Simulation summary

r2SCAN predicts that the Nᵢ–Ge_Al pair in AlN (defect charge of -2) (remark: such values missed their lab check, which had only other elements) has an Al 2p core-electron binding energy shift ΔCEBE referenced to defect-free bulk (initial-state model, mean of 2 atoms at a distance of 2.3 Å from the defect centre) of -0.73 eV, an Al 2p core-electron binding energy shift ΔCEBE referenced to defect-free bulk (initial-state model, mean of 2 atoms at a distance of 2.5 Å from the defect centre) of -1.27 eV, an Al 2p initial-state CLS (binding-energy scale, perfect-crystal reference) of one atom at a distance of 3.5 Å from the defect centre of -1.48 eV, an Al 2p initial-state CLS (binding-energy scale, perfect-crystal reference) of one atom at a distance of 3.6 Å from the defect centre of -1.00 eV and an Al 2p initial-state CLS (binding-energy scale, perfect-crystal reference) of one atom at a distance of 3.9 Å from the defect centre of -0.32 eV.
r2SCAN gives Si on Al's site next to a vacancy of Al in α-Al2O3 in R-3c (charge -2) (remark: such values missed their lab check, which had only other elements) an Al 2p initial-state CLS (binding-energy scale, perfect-crystal reference) of one atom at a distance of 1.1 Å from the defect centre of -0.73 eV, an Al 2p initial-state CLS (binding-energy scale, perfect-crystal reference) of one atom at a distance of 5.5 Å from the defect centre of -1.37 eV and an Al 2p initial-state CLS (binding-energy scale, perfect-crystal reference) of one atom at a distance of 5.9 Å from the defect centre of -0.94 eV.